First-principles data

[DFT (PBEsol)] rutile nickel difluoride, -0.8% biaxial strain in the (001) plane: calculated bandgap energy = 1.13 eV; vs observed: unstrained NiF2 (P42/mnm): band gap = 9.0 eV
[HSE06 hybrid DFT] molybdenum ditelluride (MoTe2), sheet: calculated bandgap energy = 1.71 eV
[PET-OMAD-S (machine-learned potential)] La2CdGa in Amm2, no. 38 (remark: doubtful: it relaxed to a cell whose proportions differ from the given one's by over 8%): mean atomic volume = 26.9 Å³ per atom
[revTPSS] Ta5NbN6 in Pmm2: N(E) within ~0.4 eV of EF = 0.067 states/eV per atom
[DFT (PBE)] CaCdAsBr in Pmm2, no. 25, at 1 GPa: average electron effective mass = 0.25 m_e
[MACE-MPA-0+D3(BJ) (machine-learned potential)] CdSn5O6 in Cm, no. 8 (remark: without LO-TO splitting): highest phonon wavenumber at q = 0 (without LO–TO splitting) = 455 cm⁻¹
[DFT (PBEsol)] Sc2TiBiO6 in R3, +0.8% biaxial strain in the (11-20) plane: mean atomic volume = 12.4 Å³ per atom
[PET-OMat-S (machine-learned potential)] PtCo3Sn2Si2 in Pm, no. 6: min. optical phonon freq. at Γ (imag. as negative) = 72.34 cm⁻¹
[PET-OMat-S (machine-learned potential)] ZrVCSi in R3m, no. 160: bulk modulus B0 = 152 GPa
[DFT (PBEsol)] cubic perovskite calcium hafnate in Pm-3m, no. 221: average electron effective mass = 0.49 m_e
[DFT (PBE)] TaGe in P63/mmc, no. 194: volumetric mass density = 9.447 g cm⁻³, average nearest-neighbor distance = 2.559 angstrom, cell parameter a = 4.484 angstrom, c-axis length = 5.119 angstrom, avg. NN distance at the Ta site (4 neighbors) = 2.574 angstrom
[DFT (PBEsol)] GeSi3 in P-4m2, no. 115: mean atomic volume = 20.6 Å³ per atom